First-principles data

r²SCAN-D4//ωB97X-D3(BJ) run on gaseous SbCl2(OSiMe3), name: dichloro(trimethylsiloxo)antimony (remark: not checked against measurements) finished: vertical ionization energy = 9.45 eV, adiabatic ionization energy = 8.94 eV, adiabatic electron affinity = 1.64 eV, anion vertical detachment energy = 3.14 eV
ωB97M-V/SMD//B3LYP-D4 with 12 explicit outer waters run on [Co(C3H3O4)(H2O)5]²⁺(aq), octahedral, singlet, ligand bound by 1 carboxyl O, protonated at carboxyl O; ligand, in any protonation state: malonate (remark: a structure keeps a stray imaginary mode) finished: total intrinsic atomic orbital charge on the outer waters = 0.78 e
r2SCAN run on amorphous Ga-Zn oxide (Ga:Zn = 5:1), Ga atom (bonded to 4 O; 2.87 Å from the defect) at interstitial H (charge -1; as H on metal; nearest metals Ga at 1.6 Å, Zn at 2.2 Å, Zn at 2.8 Å, Ga at 2.9 Å and Ga at 3.0 Å) (remark: such values missed their lab check; a learned potential made the glass; usually not the lowest form at this charge) finished: quadrupole coupling C_Q of ⁷¹Ga = 25.1 MHz, field-gradient asymmetry η = 0.22
PBEsol run on bare Co(0001), band of the symmetric Co-O stretch of O bonded to two Co and Mo (one mode per cell) at the reacting site after the step MoO2Cl2 → MoO2Cl* + Cl*, 0.8 nm² cell (remark: such values missed their lab check in r2SCAN+rVV10; the product may have lower forms) finished: harmonic wavenumber = 347 cm-1
r²SCAN+rVV10 run on α-cristobalite SiO2(101) surface with 4.9 single silanol groups/nm², reaction O-H* + BCl3 + NMe3 → O-BCl2* + NMe3·HCl (first ligand exchange), 1.63 nm² supercell finished: zero-point correction to the co-adsorption energy of both molecules before reaction = 0.17 eV
HISS run on bixbyite diindium trioxide in Ia-3, no. 206, N at the O position (N(O)), total spin moment of 1 μB in the +2 charge state and 0 μB in the +1 charge state (remark: one charge is never the lowest (negative U); the host also self-traps holes; from an extrapolated curve; such barriers missed their lab check, and real ones can be far lower) finished: classical capture barrier from the configuration-coordinate curves (hole capture at charge +1) = 0.12 eV
rev-vdW-DF2//r²SCAN+rVV10 run on clean (110) surface of GaAs, reaction NH3(g) → NH2* + H* (dissociative adsorption; NH2 goes to the Ga atom and H to the As atom) at two bonded surface atoms (bare Ga and bare As), 1.35 nm² surface cell (remark: r2SCAN+rVV10 missed its lab check on barriers) finished: activation barrier (from the adsorbed state) = 2.07 eV, transition-state energy (relative to the separated reactants) = 0.93 eV, reverse barrier = 0.97 eV
RPBE//r²SCAN+rVV10 run on pristine GaN(11-20), reaction AsH3(g) → AsH2* + H* (dissociative adsorption; AsH2 goes to the Ga atom and H to the N atom) at two bonded surface atoms (bare Ga and bare N), 1.14 nm² supercell (remark: r2SCAN+rVV10 missed its lab check on barriers; a higher saddle may lie on the way) finished: activation barrier (from the adsorbed state) = 1.02 eV, transition-state energy (relative to the separated reactants) = 0.85 eV, reverse barrier = 1.92 eV